Calculated properties

compound & symmetry & system & theory & V/N [Å³/atom] \\
\hline
Ba2SrTi3O9 & Cmmm & -1.2% uniaxial strain along [100] & DFT (r2SCAN) & 12.4 \\